First-principles data

* Li₂CdNpF₈ [I-4, #82]: r²SCAN shifted to the HSE06 gap onset of direct absorption at 1 per μm 3.99 eV, calculated onset above band gap 0.05 eV, onset of direct absorption at 10 per μm 6.86 eV, direct absorption at 589 nm 0.00 per μm, efficiency of an ideal solar cell 0.5 μm thick by direct absorption 0.0 %
* SrPt₃Al₅ [Cmcm, #63]: DFT (r2SCAN) nearest neighbours (Pt–Al) 2.45 Å, nearest neighbours (Sr–Pt) 3.45 Å
* NiAs-type CuSn: DFT (r2SCAN) colour CIELAB (L*) 92, colour CIELAB (a*) -2, colour CIELAB (b*) 2, colour CIELAB (C*) 3
* Hf₄Cu₂O [Fd-3m, #227]: DFT (r2SCAN) mean Bader basin volume (Hf) 16.1 Å³, mean Bader basin volume (Cu) 18.3 Å³, mean Bader basin volume (O) 10.1 Å³
* La5Ni5Zn2 [C2/m]: DFT (r2SCAN) states at the Fermi level 0.56 per eV per atom
* Fe2CoGe [P4/mmm]: DFT (r2SCAN) mean Bader charge (Fe) 0.26 e, mean Bader charge (Co) -0.08 e, mean Bader charge (Ge) -0.45 e
* Rb4IrF10 [I4/m]: DFT (r2SCAN) mean Bader charge (Rb) 0.92 e, mean Bader charge (Ir) 2.57 e, mean Bader charge (F) -0.62 e
* (NH₄)₂PuCl₆ [Fm-3m, #225]: r²SCAN+rVV10 calculated least direct gap 0.85 eV, calculated band gap with spin-orbit coupling 1.05 eV